{"formula": "Mn₂VS₄(001) surface", "sg": "#12", "case": "10.4 Å thick film", "xc": "vdW-DF-cx", "WF [eV]": 4.88}
{"formula": "ordered CdS₀.₈Se₀.₂", "sg": "#8", "case": "neutral vacancy on the cadmium sublattice (site 5 of 5), periodic cell with 30 atoms", "xc": "r²SCAN", "mean outward relaxation of the nearest neighbours around the defect [angstrom]": -0.209, "displacement d_max of the most displaced host atom [angstrom]": 0.242}
{"formula": "beta-TcCl₃", "case": "neutral vacancy on the chlorine sublattice (site 2 of 2), periodic cell with 32 atoms", "xc": "rVV10", "average DOS within approximately ±0.4 eV of the Fermi level [states/eV per atom]": 0.776}
{"formula": "Mg2SeI2", "case": "S substituting for Se in a sheet, 1 in 7", "xc": "N12-SX", "ionization potential (IP) [eV]": 6.58}
{"formula": "Al₂B₃As₃Sb₂(010) surface", "sg": "#44", "case": "3.7 Å thick film", "xc": "r²SCAN", "remark": "doubtful: the cells may differ in a second way, such as a distortion that only some of them made, so their differences needn't come from the stated change", "average DOS within approximately ±0.2 eV of the Fermi level [states/eV per atom]": 0.313}
{"formula": "H₃Sn₂PCO₃Cl₂", "sg": "#2", "case": "silicon replacing phosphorus, on 1 of 4 sublattice sites", "xc": "r2SCAN+rVV10", "remark": "doubtful: it includes the strain energy of another functional's geometry", "substitution energy [eV]": 1.05}
{"formula": "Sr₂Cu₂Zn", "sg": "#12", "case": "gold replacing copper, on 1 of 14 sublattice sites", "xc": "AM05", "remark": "doubtful: it includes the strain energy of another functional's geometry", "substitution energy [eV]": -1.35}
{"formula": "LiCu₂AgO₄", "sg": "#25", "xc": "HISS", "remark": "doubtful: it includes the strain energy of another functional's geometry", "excess enthalpy over a mechanical mixture of Pmmm Cu₃AgO₄ and Pmmm Li₃AgO₄ [meV/atom]": -59.42}
{"formula": "Pd4Au2Ag", "sg": "P1", "case": "neutral Ag vacancy (next to 2 Ag, 2 Au and 8 Pd), 28-atom cell", "xc": "HSE12s", "average DOS within approximately ±0.4 eV of the Fermi level [states/eV per atom]": 0.682}
{"formula": "Sc₆O₅", "sg": "#12", "xc": "OFR2", "mean atomic volume [Å³ per atom]": 12.0}
{"formula": "TaPd(110) surface", "sg": "#123", "case": "9.8 Å thick film", "xc": "HISS", "average DOS within approximately ±0.2 eV of the Fermi level [states/eV per atom]": 0.691}
{"formula": "Cd₂ZnSeTe₂(010) surface", "sg": "#8", "case": "8.8 Å thick film", "xc": "DFT-LDA", "remark": "doubtful: it includes the strain energy of another functional's geometry", "surface energy [J/m2]": 0.44}
{"formula": "InS", "sg": "#166", "case": "2D slab, 3 ML", "xc": "DFT-LDA", "electron affinity χ [eV]": 5.14}
{"formula": "ordered AlP₀.₄As₀.₂Sb₀.₄(112̄0) surface", "sg": "#160", "case": "6.1 Å thick film", "xc": "GGA-PBEsol", "WF [eV]": 5.08}
{"formula": "LaPdZnGe₂", "sg": "#119", "xc": "r²SCAN", "a [angstrom]": 4.267, "lattice parameter c [angstrom]": 10.62}
{"formula": "L12 FePd3", "sg": "Pm-3m", "lab value": "ordered moment 2.7 μB (Cu3Au type, for Fe)", "xc": "HSE12", "average DOS within approximately ±0.4 eV of the Fermi level [states/eV per atom]": 0.343, "spin polarisation of the electronic states near the Fermi level [%]": -26.61, "maximum site-projected spin moment [μ_B]": 3.903}
{"formula": "Fe₇Ir(100) surface", "sg": "#139", "case": "8.0 Å thick film", "xc": "r²SCAN", "WF [eV]": 4.86}
{"formula": "beta-W-type Nb₃In", "case": "mercury replacing indium, on 1 of 8 sublattice sites", "xc": "MS2", "average DOS within approximately ±0.4 eV of the Fermi level [states/eV per atom]": 1.272}
{"formula": "SrRuPF", "sg": "#129", "xc": "PET-MAD-S 1.6 (machine-learned potential)", "remark": "without LO-TO splitting", "maximum zone-center phonon frequency (no LO-TO splitting) [1/cm]": 386}
{"formula": "TaSe₂", "sg": "#187", "case": "gallium replacing tantalum (site 3 of 3), on 1 of 12 sublattice sites", "xc": "BEEF-vdW", "substitution energy [eV]": 2.61}
{"formula": "Mn₂AlCoC₄", "sg": "#5", "xc": "r²SCAN", "average DOS within approximately ±0.4 eV of the Fermi level [states/eV per atom]": 0.499, "spin polarisation of the electronic states near the Fermi level [%]": -10.52, "maximum site-projected spin moment [μ_B]": 2.101}
{"formula": "Ca₂TaPt₃Ge₄", "sg": "#21", "xc": "optB88-vdW", "average DOS within approximately ±0.4 eV of the Fermi level [states/eV per atom]": 0.419}
{"formula": "CoPt₉Sn₂", "sg": "#123", "case": "neutral cobalt-on-tin antisite defect, 24-atom host supercell, chemical potentials taken from the elemental phases", "xc": "PET-OMat-S (machine-learned potential)", "remark": "not the ground state", "defect formation enthalpy ΔHf [eV]": 1.47}
{"formula": "ordered Mg₀.₄Cd₀.₆Se₀.₄Te₀.₆(010) surface", "sg": "#44", "case": "8.9 Å thick film", "xc": "HSE", "calculated energy band gap [eV]": 2.37}